Simulation summary

rev-vdW-DF2 predicts that the transition state for diffusion of N into the Al-terminated γ-TiAl(110) surface (indices of the four-atom cell, 1.5 N atoms/nm², between its most stable site on the surface and that up to 2.15 Å deep) has a wavenumber ν̃ of the lower of two localised N modes across the path in a static lattice of 493 1/cm and a higher frequency of the two N modes orthogonal to the reaction coordinate in a rigid host of 661 1/cm.

r2SCAN on HSE06 geometries gives Sr on Hf's site next to interstitial Cu in monoclinic HfO2 (P21/c) (charge 0, spin 1/2, about C1 symmetry, nucleus: O with 1 Cu at 1.91 Å, 2 Hf at 2.04 to 2.14 Å and 1 Sr at 2.36 Å, 1.91 Å from the atom with the most spin) (remark: in a test radical the isotropic part was over 25% off the all-electron value) a ¹⁷O isotropic hyperfine coupling constant of -43.1 MHz and a ¹⁷O dipolar hyperfine coupling T (A∥ = a_iso + 2T) of -18.0 MHz.

HSE gives an Ag_Ga center in alpha-GaN (0 charge state, spin-1, near-Cs symmetry) an integrated spin density summed over all Ag sites of 0.46 electrons, an integrated spin density summed over all Ga sites of 0.00 electrons and an integrated spin density summed over all N sites of 1.55 electrons.

r2SCAN ΔSCF on HSE06 geometries gives a Si atom (bonded to 3 O at 1.63 to 1.68 Å and 1 Si at 2.58 Å; 1.4 Å from the defect's centre; 2.0 Å into the amorphous SiO2 from the interface) at an O vacancy (charge 0; 3.1 Å into the amorphous SiO2 from the interface) in a stack of amorphous ZrO2 on amorphous SiO2 (remark: atoms' shifts narrowly missed their lab check; one small model of the interface; the frozen core made Si's shifts 12% too large in test molecules) a defect-induced shift in the Si 2p binding energy of the same atom of -0.79 eV.

HSE06-D3(BJ) on r2SCAN+rVV10 geometries predicts that a bilayer of GaSe-type GaInS2 (S-Ga-In-S from the bottom) on GaSe in AbbA BccB stacking (stacking order: bottom → top, anions: uppercase, in-plane lattices: strained to match) (remark: not checked against measurements) has an out-of-plane potential difference (top minus bottom, in vacuum) of -414.8 mV.

ωB97M-V//r2SCAN+rVV10 gives the ligand transfer F* + SiHCl(CH3)2 → H* + SiFCl(CH3)2, which hands H to a top In atom (originally bonded to 3 O and 3 F) on fluorinated bixbyite In2O3(111), with 3.4 F per nm² (1.78 nm² cell) (remark: r2SCAN+rVV10 missed its lab check on barriers; the reagent may bind far more strongly at the surface's O) an activation energy from the adsorbed state of 0.99 eV and a maximum energy climb along the path through desorption, from any state to a later one of 0.99 eV.

PBEsol ΔSCF on r2SCAN+rVV10 geometries gives a C atom (in C5H7O2; bonded to O and 2 C; one of 2 alike) of reacted acetylacetone (enol) (split into C5H7O2 (on Al) and H (on O)) on clean α-Al2O3(1-102) (0.82 nm⁻² coverage) (remark: not checked against measurements; other products may be lower; less sure, as electrons probably drifted into a level that the hole pulls down) a core-level C 1s binding-energy shift relative to C bonded to O and 2 C in gaseous Hacac, C-O 1.25 Å, C-C 1.43 to 1.50 Å of -0.61 eV.

RPBE//r2SCAN+rVV10 gives the reaction NH3(g) + CH3* → NH2* + CH4(g) (exchange with a surface group; the molecule's H atom bonds to the surface group's C atom, and the rest of the molecule stays on the surface) at a surface B atom next to N on otherwise adsorbate-free GaN(10-10) surface (H* on an N next to the site, 1.32 nm² cell) (remark: not checked against measurements) an activation energy from the adsorbed state of 1.83 eV, a transition-state energy relative to the separated reactants of 0.83 eV and a reverse reaction barrier relative to the adsorbed product state of 1.53 eV.

rev-vdW-DF2 gives interstitial N in the Ru(10-11) subsurface (least tightly bound of 3 adsorbed N per cell (4.5 per nm²), incorporated at its most favorable site 2.15 to 4.3 Å into the slab, with the others kept on the surface) (remark: this method missed its lab check on pure metals) an energy relative to adsorbed N of 2.39 eV.

harmonic transition-state theory on r2SCAN+rVV10//rev-vdW-DF2 gives SiH3CH3(a) → SiH2CH3(a) + H(a) on Si-terminated NbSi2(10-12) predosed to a coverage of 16.3 F atoms/nm² (A = 1.53 nm²) (remark: the same calculation in rev-vdW-DF2 missed its lab check on clean surfaces' barriers; the layer has a lower arrangement that the search missed; the surface itself rearranges; the layer rearranges into a higher form than its reference, and a lower one may exist; may include a further rebuilding of the surface) a log10 γ (reaction probability per gas-phase collision with the surface, no blocking by the layer, 300 °C) of -15.0.

HSE predicts that Au on Sc's site in cubic Sc2O3 (Ia-3) (on the 24d site with 6 O neighbours at a mean 2.12 Å, with the pure elements as reservoirs) (remark: a hybrid suits this metal reservoir poorly; not checked against measurements) has a defect formation energy with EF halfway between the VBM and CBM of 10.42 eV, a favoured charge state with the Fermi energy at the middle of the band gap of 0.00 e, a formation energy (charge +2, Fermi level at VBM) of 8.09 eV, a formation energy (charge +1, Fermi level at VBM) of 9.18 eV, a formation energy (charge 0, Fermi level at VBM) of 10.42 eV and a formation energy (charge -1, Fermi level at VBM) of 13.55 eV.

B2GP-PLYP-D3(BJ)//ωB97X-D3(BJ) gives the gas-phase dissociative ionization e⁻ + Ru(CO)4(py) → Ru(CO)4 + pyridine⁺ + 2 e⁻ (py: pyridine) (remark: not checked against measurements) a thermochemical reaction threshold ΔE(0 K) of 10.30 eV.

r²SCAN gives an O vacancy holding one H (charge -1; with two electrons trapped on metals) in amorphous phase of In-Ga-Zn-O with 4:1:1 cation stoichiometry (remark: not checked against measurements; a learned potential made the glass; with the core hole its sign may differ; most sites may ionize in a larger cell; some sites aren't minima in HSE06; some sites include a lasting rearrangement of the glass; most sites are probably less stable than at charge +1) a 1σ of the initial-state O 1s ΔBE across 23 sites (mean over O within 4 Å of the defect, vs. the same atoms without the defect) of 0.06 eV.

RPBE on r2SCAN geometries gives Zn interstitial in a-Ti38B25N37 (initially placed in the largest voids and relaxed, averaged over sites) (remark: the same calculation in r2SCAN missed its lab check; a learned potential made the glass; some hops end in hardly any well; single hops understate the barrier to diffusion) a single-hop diffusion barrier, easiest hop of 0.79 eV and a saddle-point energy of the lowest-barrier hop relative to bulk Zn of 2.22 eV.

harmonic transition-state theory on rev-vdW-DF2 gives the reaction O2* → 2 O* on Ir(211) precovered with 9.1 O per nm² (1.09 nm² cell) (remark: this method missed its lab check on clean surfaces' barriers; the layer rearranges into a higher form than its reference, and a lower one may exist; the layer has a lower arrangement that the search missed; the search may have missed a lower arrangement of the layer) a log10(k1/s⁻¹), forward step, T = 200 °C of 10.8, a log10(k1/s⁻¹), forward step, T = 300 °C of 11.2, a log10(k1/s⁻¹), forward step, T = 400 °C of 11.5 and a log10 kb (s⁻¹ per site, unit coverages) at 300 °C of -0.1.

rev-vdW-DF2 predicts that CH3CH2I(ads) → C2H5(ads) + I(ads) on Mo(110) at a CO precoverage of 10.7 nm⁻² (A = 1.12 nm²) has a C-I bond length in the transition state (breaking bond) of 2.88 Å, an imaginary frequency of the transition state (magnitude, rigid slab) of 84 1/cm, a Q_ads^TS (Bader, net) of 0.14 e and a zero-point energy contribution to the forward activation barrier of -0.07 eV.

LAK on r2SCAN geometries predicts that β-Ga2O3:Pb (C2/m) with [Pb] = 1.6×10²¹ cm⁻³ (4.17% of the Ga sites) (dopants: neutral and periodic, site neighbors: 6 O, lattice: undoped r2SCAN, site symmetry: m, SOC: off) (remark: not checked against measurements; another form is close in energy, and other methods may prefer it) has a calculated centre of gravity of the majority-spin impurity band in the band gap above the top of the valence band of 2.28 eV, a calculated low-energy edge of the spin-majority impurity band (IB) in the forbidden gap, measured from the VB top of 1.95 eV, a calculated top of the majority-spin in-gap impurity band relative to the VBM of 2.37 eV, an in-gap impurity band filling (majority spin) of 100 %, a degree of localisation on Pb of the majority-spin impurity band in the gap of 38 % and a weight on the first coordination shell of Pb of the majority-spin impurity band (IB) within the bandgap of 50 %.

RPBE on r2SCAN+rVV10 geometries gives ferroelectric orthorhombic (Pca2_1) Hf0.5Zr0.5O2(111) sandwiched between short-circuited Pt(111) electrodes (6 cation planes thick, ordered alloy, fcc Pt strained to fit the film, abrupt single-domain model, polarization counted from cubic fluorite, with 1/2 O added for each outermost cation at its top interface) (remark: not checked against measurements; an electrode reconstructed) a difference in average electron barrier height of the two interfaces (polarization up minus down) of 0.28 eV and a Eup − E_down per unit area of -0.54 J m-2.

r2SCAN+rVV10 gives the reaction Br* + H* → HBr(g) (recombinative desorption) at an adatom and the nearest rest atom (Ge-Br and Ge-H) on otherwise clean Si(111)-2×2 with adatoms (simulation cell of area 1.54 nm²) (remark: this method missed its lab check on barriers; no saddle was found) an energy barrier of 1.82 eV.

r2SCAN-D4/SMD//B3LYP-D4 predicts that the aqueous cleavage of the Si-O bond of Si(OH)3-OH by H3PO4 (4 further explicit waters, etchant at 1 mol/L, associative path) (remark: this method missed its lab check) has a Δ‡G at 25 °C (greatest increase from the reactants or any preceding local minimum) of 58.5 kJ/mol and a log10 of the per-bond transition state theory rate in s⁻¹ at 25 °C in 1 M etchant of 2.6.

HSE predicts that an Al atom (bonded to 4 O at 1.77 to 1.87 Å and 1 Al at 2.80 Å; 1.9 Å from the defect's centre; 3.8 Å into the amorphous Al2O3 from the interface) at an O vacancy (charge 0; 4.2 Å into the amorphous Al2O3 from the interface) in a stack of amorphous Al2O3 capped with amorphous ZrO2 (remark: one small model of the interface) has an Al IAO charge (ground state) of 1.17 e.

HSE predicts that a Tc_Ti center in rutile O2Ti (M_tot = 2 μ_B at q = +1, M_tot = 3 μ_B at q = 0) (remark: depends on the cell's size; such values missed their lab check) has an emission FWHM at 0 K for electron capture in charge state +1 of 0.49 eV.

r²SCAN gives a H_i center in c-AsB (M_tot = 0 μ_B at q = +1, M_tot = 1 μ_B at q = 0) a mass-weighted atomic displacement between the relaxed +1 and 0 charge states of 1.33 amu^½ Å and a maximum atomic displacement between charge states +1 and 0 of 0.29 Å.

r²SCAN gives the 72 Ga atoms in Ga2O3 (amorphous) (pristine, quenched model 7) (remark: not checked against measurements; a learned potential made the glass) a mean initial-state 1s binding energy of the 37 Ga atoms bound to 4 O minus that of all Ga atoms of 0.09 eV, a mean initial-state 1s binding energy of the 29 Ga atoms bound to 5 O minus that of all Ga atoms of -0.09 eV and a mean initial-state 1s binding energy of the 6 Ga atoms bound to 6 O minus that of all Ga atoms of -0.10 eV.